h-BN in P63/mmc, C on B's site next to Mg on B's site, at the measured lattice, charge 0, atom: N with 1 C at 1.30 Å, 1 B at 1.44 Å and 1 Mg at 1.94 Å, 1.3 Å from the defect by PBEsol ΔSCF on r2SCAN geometries (remark: such values missed their lab check) -> core-level N 1s binding-energy shift (relative to the perfect crystal) -0.48 eV